First-principles data

SnSi3CGe3 [No. 25]
functional: GFN1-xTB (tight binding)
theoretical band gap: 0.00 eV

ordered MgSe0.4Te0.6 [No. 119], +1.6% uniaxial deformation along [001]
functional: hybrid DFT (HSE06)
theoretical smallest direct gap: 2.986 eV